compound & space group & system & method & formation energy calculated with the BEEF-vdW functional [eV per atom] & BEEF-vdW ensemble standard deviation of the formation energy [eV per atom] & spread in the energy relative to the mixture of competing phases [meV atom⁻¹] & fraction of ensemble samples in which its formation from the competing phases is energetically favourable [%] \\
\hline
Au3VTe4 & P-43m & compare: mixture & BEEF-vdW & -0.135 & 0.099 & 55 & 31 \\
VAlB (vanadium aluminum boride) & Cmcm & compare: mixture & BEEF-vdW & -0.536 & 0.072 & 14 & 0.0 \\